Relaxed structures from a DFT study of the etch step NF3(g) → F (on 1 Ni) + NF2 (on 1 Ni) (NF3 breaking its N-F bond) on bare NiO(100)

They can include metastable forms and reference structures, such as a clean host or a free molecule. Learned potentials proposed many of the starting structures, and made any amorphous part.

A slab (F3NNi48O48), relaxed in r2SCAN+rVV10 with the first 32 atoms held:
100
Lattice="11.7369 0 0 0 11.7369 0 0 0 20" pbc="T T F"
O 1.479 1.464 6
O 4.413 1.464 6
O 7.348 1.464 6
O 10.282 1.464 6
Ni 0.016 2.931 6.016
Ni 2.951 2.931 6.016
Ni 5.885 2.931 6.016
Ni 8.819 2.931 6.016
O 1.479 4.398 6
O 4.413 4.398 6
O 7.348 4.398 6
O 10.282 4.398 6
Ni 0.016 5.865 6.016
Ni 2.951 5.865 6.016
Ni 5.885 5.865 6.016
Ni 8.819 5.865 6.016
O 1.479 7.332 6
O 4.413 7.332 6
O 7.348 7.332 6
O 10.282 7.332 6
Ni 0.016 8.799 6.016
Ni 2.951 8.799 6.016
Ni 5.885 8.799 6.016
Ni 8.819 8.799 6.016
O 1.479 10.266 6
O 4.413 10.266 6
O 7.348 10.266 6
O 10.282 10.266 6
Ni 0.016 11.733 6.016
Ni 2.951 11.733 6.016
Ni 5.885 11.733 6.016
Ni 8.819 11.733 6.016
Ni 1.464 1.463 8.059
Ni 4.397 1.462 8.06
Ni 7.332 1.464 8.058
Ni 10.266 1.464 8.058
O 2.931 2.932 8.058
O 5.866 2.932 8.057
O 8.799 2.931 8.059
O 11.732 2.932 8.057
Ni 1.463 4.398 8.058
Ni 4.398 4.398 8.058
Ni 7.333 4.398 8.058
Ni 10.266 4.398 8.058
O 2.931 5.865 8.058
O 5.865 5.865 8.059
O 8.799 5.865 8.059
O 11.733 5.865 8.059
Ni 1.463 7.332 8.058
Ni 4.399 7.332 8.058
Ni 7.332 7.332 8.058
Ni 10.266 7.332 8.058
O 2.931 8.797 8.057
O 5.866 8.798 8.058
O 8.799 8.799 8.059
O 11.732 8.797 8.057
Ni 1.465 10.267 8.058
Ni 4.396 10.268 8.061
Ni 7.332 10.266 8.058
Ni 10.266 10.266 8.058
O 2.929 11.733 8.079
O 5.867 11.733 8.057
O 8.799 11.733 8.058
O 11.731 11.733 8.057
O 1.435 1.478 10.113
O 4.394 1.473 10.111
O 7.318 1.463 10.118
O 10.249 1.463 10.118
Ni 2.911 2.936 10.096
Ni 5.848 2.933 10.099
Ni 8.779 2.931 10.101
Ni 11.71 2.934 10.099
O 1.448 4.4 10.118
O 4.383 4.399 10.118
O 7.317 4.399 10.118
O 10.249 4.399 10.118
Ni 2.911 5.865 10.101
Ni 5.846 5.865 10.101
Ni 8.779 5.865 10.102
Ni 11.713 5.865 10.101
O 1.448 7.331 10.117
O 4.382 7.331 10.118
O 7.317 7.332 10.118
O 10.25 7.332 10.119
Ni 2.911 8.795 10.095
Ni 5.847 8.798 10.1
Ni 8.779 8.799 10.101
Ni 11.712 8.797 10.099
O 1.439 10.254 10.11
O 4.391 10.259 10.112
O 7.318 10.266 10.118
O 10.25 10.266 10.118
Ni 5.85 11.733 10.095
Ni 8.78 11.733 10.101
Ni 11.71 11.733 10.096
Ni 2.912 -0.001 10.157
N 2.796 0.104 12.28
F 3.092 1.332 12.828
F 1.553 11.582 12.813
F 3.605 10.996 13.003

A slab (F3NNi48O48), relaxed in r2SCAN+rVV10 with the first 32 atoms held:
100
Lattice="11.7369 0 0 0 11.7369 0 0 0 20" pbc="T T F"
O 1.479 1.464 6
O 4.413 1.464 6
O 7.348 1.464 6
O 10.282 1.464 6
Ni 0.016 2.931 6.016
Ni 2.951 2.931 6.016
Ni 5.885 2.931 6.016
Ni 8.819 2.931 6.016
O 1.479 4.398 6
O 4.413 4.398 6
O 7.348 4.398 6
O 10.282 4.398 6
Ni 0.016 5.865 6.016
Ni 2.951 5.865 6.016
Ni 5.885 5.865 6.016
Ni 8.819 5.865 6.016
O 1.479 7.332 6
O 4.413 7.332 6
O 7.348 7.332 6
O 10.282 7.332 6
Ni 0.016 8.799 6.016
Ni 2.951 8.799 6.016
Ni 5.885 8.799 6.016
Ni 8.819 8.799 6.016
O 1.479 10.266 6
O 4.413 10.266 6
O 7.348 10.266 6
O 10.282 10.266 6
Ni 0.016 11.733 6.016
Ni 2.951 11.733 6.016
Ni 5.885 11.733 6.016
Ni 8.819 11.733 6.016
Ni 1.465 1.463 8.057
Ni 4.4 1.464 8.059
Ni 7.333 1.464 8.059
Ni 10.269 1.463 8.059
O 2.933 2.932 8.058
O 5.867 2.932 8.058
O 8.801 2.93 8.059
O 11.735 2.931 8.058
Ni 1.465 4.398 8.059
Ni 4.4 4.398 8.058
Ni 7.334 4.398 8.059
Ni 10.268 4.398 8.059
O 2.932 5.864 8.058
O 5.867 5.865 8.059
O 8.801 5.865 8.058
O 11.735 5.865 8.058
Ni 1.465 7.332 8.058
Ni 4.4 7.332 8.058
Ni 7.334 7.332 8.059
Ni 10.268 7.332 8.059
O 2.934 8.797 8.057
O 5.867 8.799 8.058
O 8.8 8.799 8.058
O 11.734 8.798 8.057
Ni 1.466 10.266 8.057
Ni 4.4 10.266 8.059
Ni 7.334 10.266 8.059
Ni 10.268 10.266 8.059
O 2.935 11.733 8.061
O 5.867 11.733 8.059
O 8.801 11.734 8.059
O 11.733 11.732 8.059
O 1.451 1.469 10.111
O 4.388 1.467 10.119
O 7.321 1.463 10.118
O 10.254 1.466 10.119
Ni 2.915 2.933 10.099
Ni 5.85 2.931 10.101
Ni 8.783 2.931 10.101
Ni 11.716 2.933 10.099
O 1.452 4.398 10.12
O 4.386 4.398 10.119
O 7.32 4.398 10.119
O 10.255 4.398 10.119
Ni 2.915 5.866 10.1
Ni 5.849 5.865 10.101
Ni 8.783 5.865 10.101
Ni 11.717 5.866 10.101
O 1.452 7.332 10.118
O 4.387 7.332 10.118
O 7.32 7.332 10.119
O 10.254 7.331 10.118
Ni 2.914 8.799 10.099
Ni 5.849 8.799 10.101
Ni 8.783 8.8 10.101
Ni 11.717 8.799 10.099
O 1.45 10.26 10.107
O 4.388 10.265 10.12
O 7.32 10.267 10.119
O 10.253 10.265 10.12
Ni 2.916 11.732 10.11
Ni 5.849 11.734 10.101
Ni 8.784 11.734 10.101
Ni 11.719 11.733 10.105
F 2.609 0.061 12.593
F 0.452 0.144 12.681
N 1.571 0.914 12.987
F 1.623 0.779 14.352
